## (0001) surface of β-Si₃N₄ with NH₂ and NH coverages of 6.0 and 6.0 nm⁻², surface N atom (bonded to H and Si, and to Si of the adsorbate; accepting an H bond from N, donating an H bond to N; level with the adsorbate-free surface's top heavy atom) beside the adsorbed product of the step N-SiH2(NHtBu)* + NH2 → N-SiH(NH2)(NHtBu)* + H (earlier: SiH2(NHtBu)2 binds at N-H and loses NHtBu as tBuNH2), coverage = 0.67/nm2
r2SCAN ΔSCF on r2SCAN+rVV10 geometries results
remark: its lab check passed, but had no case like this; the product may have lower forms
N 1s core-level binding energy (CLBE, from the surface's pre-adsorption vacuum level, aligned to one measured peak): 401.19 eV
ΔBE(N 1s) vs. the substrate peak: 0.77 eV
initial-state term of ΔEB(N 1s) relative to the substrate line: 0.31 eV
screening component of the substrate-referenced nitrogen 1s binding-energy shift: 0.46 eV

## clean (100) surface of germanium with p(2×2) ordering of buckled dimers, N atom (in C2H6N; bonded to 2 C, and to Ge of the surface) of the adsorbed product of the step ZrCp(NMe2)3 → Zr(C5H5)(NMe2)2* + NMe2*, coverage = 0.78/nm2
HSE06 ΔSCF on r2SCAN+rVV10 geometries results
remark: its lab check passed, but had no case like this; the product may have lower forms
N 1s core-level binding energy (CLBE, from the surface's pre-adsorption vacuum level, aligned to one measured peak): 402.50 eV

## NH-terminated TiN(111) (1 ML of NH on the sites of the next N layer), surface N atom (bonded to H and 3 Ti, and to B of the adsorbate; donating 2 H bonds to N; 0.2 Å above the adsorbate-free surface's top heavy atom) beside intact adsorbed BF3, coverage = 1.08/nm2
r2SCAN ΔSCF on r2SCAN+rVV10 geometries results
remark: its lab check passed, but had no case like this; an idealized termination
N 1s core-level binding energy relative to EF (calibrated against one experimental peak): 397.19 eV
ΔBE(N 1s) vs. the substrate peak: -0.03 eV
initial-state term of ΔEB(N 1s) relative to the substrate line: -0.86 eV
screening component of the substrate-referenced nitrogen 1s binding-energy shift: 0.83 eV

## bare m-HfO₂(1̄11) surface, N atom (in C2H6N; bonded to 2 C, and to Hf of the surface; N-C 1.45 to 1.46 Å, N-surface Hf 2.14 Å) of the adsorbed product of the step Hf(NMe2)3* → Hf(NMe2)2* + NMe2* (earlier: Hf(NMe2)4 dissociates at its bond to NMe2), coverage = 0.76/nm2
PBEsol ΔSCF on r2SCAN+rVV10 geometries results
remark: its lab check passed, but had no case like this; the product may have lower forms
N 1s core-level binding energy (CLBE, from the surface's pre-adsorption vacuum level, aligned to one measured peak): 402.36 eV

## clean, distorted cubic TaN(100) surface, surface N atom (bonded to H and Ta; 1.7 Å above the adsorbate-free surface's top heavy atom) beside reacted H2Se (split into HSe (on Ta) and H (on N)), coverage = 0.65/nm2
r2SCAN ΔSCF on r2SCAN+rVV10 geometries results
remark: its lab check passed, but had no case like this; the thin slab distorts; the surface is metastable, as it has a lower form; the slab is probably too thin, so it may be 0.4 eV off; other products may be lower
N 1s core-level binding energy relative to EF (calibrated against one experimental peak): 396.93 eV
ΔBE(N 1s) vs. the substrate peak: -1.50 eV
initial-state term of ΔEB(N 1s) relative to the substrate line: -2.13 eV
screening component of the substrate-referenced nitrogen 1s binding-energy shift: 0.63 eV

## OH-terminated m-ZrO₂(001) (7.5 bridging OH nm⁻²), N atom (in C12H29N3Ta; bonded to 2 C and Ta) of the adsorbed product of the step O-H* + Ta(NtBu)(NEt2)3 → O-Ta(NtBu)(NEt2)2* + HNEt2, coverage = 0.93/nm2
r2SCAN ΔSCF on r2SCAN+rVV10 geometries results
remark: its lab check passed, but had no case like this; the product may have lower forms
N 1s core-level binding energy (CLBE, from the surface's pre-adsorption vacuum level, aligned to one measured peak): 402.40 eV

## Mo(110) (clean surface), N atom (bonded to C and Ta, and to Mo of the surface) of intact adsorbed Ta(NtBu)(NEt2)3, coverage = 0.65/nm2
RPBE ΔSCF on r2SCAN+rVV10 geometries results
remark: its lab check passed, but had no case like this
N 1s core-level binding energy relative to EF (calibrated against one experimental peak): 396.95 eV

## amorphous Si₂N₂O with surface densities of 1.7 NH₂, 3.4 OH and 3.4 NH per nm², surface N atom (bonded to 2 Si, and to O of the adsorbate; 2.8 Å below the adsorbate-free surface's top heavy atom) beside adsorbed atomic O, coverage = 0.85/nm2
PBEsol ΔSCF on r2SCAN+rVV10 geometries results
remark: its lab check passed, but had no case like this; one small patch, and a learned potential made the glass; the surface is metastable, as it has a lower form; a bond of the surface opens
N 1s core-level binding energy (CLBE, from the surface's pre-adsorption vacuum level, aligned to one measured peak): 403.68 eV
ΔBE(N 1s) vs. the substrate peak: 1.39 eV

## silicon (100) surface in the 2×1 reconstruction with one fluorine atom bonded to each dimer atom, N atom (bonded to 2 C and Zr, and to Si of the surface) of intact adsorbed Zr(NMe2)4, coverage = 0.85/nm2
r2SCAN ΔSCF on r2SCAN+rVV10 geometries results
remark: its lab check passed, but had no case like this; at best metastable, as a reacted form is lower
N 1s core-level binding energy (CLBE, from the surface's pre-adsorption vacuum level, aligned to one measured peak): 404.99 eV

## Ru(0001)-(2×2) with 0.25 ML of O in hcp sites, N atom (bonded to 2 C and Si, and to Ru of the surface) of intact adsorbed SiH2(NEt2)2, coverage = 0.57/nm2
PBEsol ΔSCF on r2SCAN+rVV10 geometries results
remark: its lab check passed, but had no case like this; partly dissociated, with a bond stretched by over 18%; at best metastable, as a reacted form is lower; a bond of the surface opens
N 1s core-level binding energy relative to EF (calibrated against one experimental peak): 398.71 eV

## Ir(111) (clean surface), N atom (in C2H6N; bonded to 2 C, and to Ir of the surface) of the adsorbed product of the step Ta(NMe2)5 → Ta(NMe2)4* + NMe2*, coverage = 0.98/nm2
RPBE ΔSCF on r2SCAN+rVV10 geometries results
remark: its lab check passed, but had no case like this; the product may have lower forms
N 1s core-level binding energy relative to EF (calibrated against one experimental peak): 397.56 eV

## clean Cu₂O(111) slab, N atom (bonded to 2 C and Hf, and to Cu of the surface; one of 2 alike) of intact adsorbed HfCp(NMe2)3, coverage = 0.81/nm2
HSE06 ΔSCF on r2SCAN+rVV10 geometries results
remark: its lab check passed, but had no case like this; another termination may be more stable; the surface is metastable, as it has a lower form; partly dissociated, with a bond stretched by over 18%
N 1s core-level binding energy (CLBE, from the surface's pre-adsorption vacuum level, aligned to one measured peak): 403.26 eV

## α-cristobalite SiO2(101) with 4.9 single silanols per nm², N atom (in C6H18N3V; bonded to 2 C and V; one of 3 alike) of the adsorbed product of the step O-H* + V(NMe2)4 → O-V(NMe2)3* + HNMe2, coverage 0.61 per nm²
r2SCAN ΔSCF on r2SCAN+rVV10 geometries results
remark: its lab check passed, but had no case like this; the product may have lower forms
N 1s core-level binding energy (CLBE, from the surface's pre-adsorption vacuum level, aligned to one measured peak): 403.53 eV

## clean AlN(101̄0) slab, N atom (bonded to 2 C and Si, and to Al of the surface) of intact adsorbed SiH3(NMe2), coverage = 1.08/nm2
PBEsol ΔSCF on r2SCAN+rVV10 geometries results
remark: its lab check passed, but had no case like this; at best metastable, as a reacted form is lower
N 1s core-level binding energy (CLBE, from the surface's pre-adsorption vacuum level, aligned to one measured peak): 404.08 eV
ΔBE(N 1s) vs. the substrate peak: 2.72 eV

## a-Ta₂O₅ with OH coverage of 4.7 nm⁻², N atom (in C4H14N2OZr; bonded to 2 C and Zr; accepting an H bond from O) of the adsorbed product of the step O-Zr(NMe2)3* + H2O → O-Zr(NMe2)2(OH)* + HNMe2 (earlier: Zr(NMe2)4 binds at O-H and loses NMe2 as HNMe2), coverage = 0.79/nm2
HSE06 ΔSCF on r2SCAN+rVV10 geometries results
remark: its lab check passed, but had no case like this; one small patch, and a learned potential made the glass; the surface is metastable, as it has a lower form; one NMe2 had taken a further hydrogen beforehand, which the equation doesn't show; the product may have lower forms
N 1s core-level binding energy (CLBE, from the surface's pre-adsorption vacuum level, aligned to one measured peak): 403.00 eV

## Cu(111) (clean surface), N atom (bonded to 2 C and Zr, and to Cu of the surface; one of 2 alike) of intact adsorbed Zr(NMe2)4, coverage = 0.67/nm2
PBEsol ΔSCF on r2SCAN+rVV10 geometries results
remark: its lab check passed, but had no case like this
N 1s core-level binding energy relative to EF (calibrated against one experimental peak): 398.35 eV

## amorphous SiO2 between TiN(001) electrodes with 1.7 more O per nm², N atom (bonded to 4 Ti at 1.95 to 2.08 Å; 2.2 Å from the defect's centre; in the electrode's outer plane) at a Ti vacancy (in the electrode's outer plane) in a stack
PBEsol ΔSCF on r2SCAN geometries results
remark: atoms' shifts narrowly missed their lab check; one small model of the interface
N 1s BE (vs. EF, calibrated to one measured line): 396.35 eV
N 1s CLS vs. the average BE in the defect-free electrode interior: -1.09 eV
initial-state N 1s CLS vs. the mean electrode-interior line without the defect: -0.98 eV
total minus initial-state N 1s core-level shift, both measured from the mean line inside the electrode in the defect-free model: -0.11 eV

## (100)-oriented Si₀.₅Ge₀.₅ in the 2×1 dimer reconstruction with one chemisorbed Cl at every dimer atom, N atom (in FN; bonded to F, and to Si and Ge of the surface) of reacted NF3 (split into FN (on Ge and Si), F (on Si) and F (on Ge)), coverage = 0.82/nm2
PBEsol ΔSCF on r2SCAN+rVV10 geometries results
remark: one random arrangement of the alloy; other products may be lower; less sure, as electrons probably drifted into a level that the hole pulls down
N 1s core-level binding energy (CLBE, from the surface's pre-adsorption vacuum level, aligned to one measured peak): 404.74 eV

## nitrided SiO2 on the polar faces of 4H-SiC, N atom (bonded to 3 Si at 1.72 to 1.73 Å; 4.5 Å from the defect's centre; 1.0 Å into the amorphous SiO2 from the interface at the Si face (0001) of 4H-SiC) at an O vacancy (charge 0; 3.9 Å into the amorphous SiO2 from the interface at the Si face (0001) of 4H-SiC) in a stack
PBEsol ΔSCF on HSE06 geometries results
remark: atoms' shifts narrowly missed their lab check; one small model of the interface
N 1s core-electron binding energy (CEBE) from the 4H-SiC VBM, with one-line calibration to experiment: 396.73 eV

## bare anatase TiO2(101), N atom (bonded to 2 H and N; donating 2 H bonds to O) of intact adsorbed N2H4, coverage 0.86 per nm²
r2SCAN ΔSCF on r2SCAN+rVV10 geometries results
N 1s core-level binding energy (CLBE, from the surface's pre-adsorption vacuum level, aligned to one measured peak): 405.08 eV

## bilayer of a-HfO₂ on top of a-In₃GaZn₂O₈, added N atom (bonded to 1 H at 1.01 Å, 1 Ga at 1.87 Å, 1 Zn at 1.91 Å and 1 Hf at 2.17 Å; 0.6 Å into the amorphous In3GaZn2O8 from the interface) at N on O's site with added H (charge 0; 0.9 Å into the amorphous In3GaZn2O8 from the interface) in a stack
PBEsol ΔSCF on HSE06 geometries results
remark: atoms' shifts narrowly missed their lab check; one small model of the interface
N 1s core-electron binding energy (CEBE) relative to Ev of amorphous In₃GaZn₂O₈, after one-point calibration to experiment: 395.81 eV

## (111) facet of In₂O₃ in the bixbyite structure, hydroxylated to 3.4 bridging OH per nm², N atom (in C8H25HfN4; bonded to H, 2 C and Hf; donating an H bond to O) of reacted Hf(NMe2)4 (turned into C8H25HfN4 (with H from the slab, on In and O)), coverage = 0.56/nm2
HSE06 ΔSCF on r2SCAN+rVV10 geometries results
remark: its lab check passed, but had no case like this; other products may be lower
N 1s core-level binding energy (CLBE, from the surface's pre-adsorption vacuum level, aligned to one measured peak): 403.56 eV

## OH-terminated α-Al₂O₃(0001) with terminal and bridging OH densities of 5.1 and 5.1 nm⁻², respectively, N atom (in C4H13N2Si; bonded to 2 C and Si; accepting an H bond from O) of the adsorbed product of the step O-H* + SiH(NMe2)3 → O-SiH(NMe2)2* + HNMe2, coverage = 0.73/nm2
HSE06 ΔSCF on r2SCAN+rVV10 geometries results
remark: its lab check passed, but had no case like this; the product may have lower forms
N 1s core-level binding energy (CLBE, from the surface's pre-adsorption vacuum level, aligned to one measured peak): 404.02 eV

## (110) surface of tungsten with a 2×1 superstructure of oxygen in threefold hollows at half-monolayer coverage, N atom (in C6H18N3Ti; bonded to 2 C and Ti, and to W of the surface) of the adsorbed product of the step Ti(NMe2)4 → Ti(NMe2)3* + NMe2*, coverage = 0.88/nm2
RPBE ΔSCF on r2SCAN+rVV10 geometries results
remark: its lab check passed, but had no case like this; the product may have lower forms
N 1s core-level binding energy relative to EF (calibrated against one experimental peak): 398.31 eV

## monoclinic HfO2(010) between TiN(001) electrodes, N atom (bonded to 5 Ti at 2.10 to 2.18 Å and 1 Hf at 2.17 Å; 3.0 Å from the defect's centre; in the electrode's outer plane) at an N vacancy (in the electrode's outer plane) in a stack
LAK ΔSCF on r2SCAN geometries results
remark: atoms' shifts narrowly missed their lab check; one small model of the interface; the stack has a lower, rebuilt form
N 1s BE (vs. EF, calibrated to one measured line): 397.32 eV
N 1s CLS vs. the average BE in the defect-free electrode interior: 0.36 eV

## pristine (101̄0)-oriented slab of wurtzite-phase ZnO, N atom (in C2H6N; bonded to 2 C, and to 2 Zn of the surface) of the adsorbed product of the step SiH(NMe2)3 → SiH(NMe2)2* + NMe2*, coverage = 0.75/nm2
PBEsol ΔSCF on r2SCAN+rVV10 geometries results
remark: its lab check passed, but had no case like this; the product may have lower forms
N 1s core-level binding energy (CLBE, from the surface's pre-adsorption vacuum level, aligned to one measured peak): 403.13 eV